First-principles data

At the r2SCAN level, N_C at the Si core of the 90° Shockley partial dislocation in SiC in F4̄3m (Burgers vector 1/6⟨112⟩, line along ⟨110⟩, glide plane (111), core structure: glide set, with the double-period reconstruction, one defect per 12.3 Å of line) shows a distance from N to its nearest atom (at the core, charge +1) of 1.87 Å, a Löwdin charge of N (at the core, charge +1) of -0.87 e, a distance of its best site from the core's centre (charge +1) of 3.9 Å and an excess Voronoi volume of its best site in the clean core (charge +1) of -3.9 %.